First-principles data

When adsorbed atomic O on the (111) surface of Ni (Fm-3m) (unreconstructed, with the A step (close-packed, with a square microfacet), on the vicinal (557) surface with terraces 12.0 Å wide, one O per 7.3 Å of step, with O in the terrace's middle, in an hcp hollow, bonded to 3 Ni of the terrace) is calculated with RPBE on rescaled PBEsol geometries, the magnetic moment on the O atom is 0.2 Bohr magnetons. When O_Si at a single Shockley stacking fault (1SSF) of type (4,2) on (0001) in silicon carbide (P6<sub>3</sub>mc) (6H polytype, Zhdanov numbers counted towards the Si face, charge 0) is calculated with r2SCAN, the magnetic moment of O at the site nearest the fault plane is 0.00 Bohr magnetons and the m_O away from the fault (bulk-like site) is 0.00 Bohr magnetons.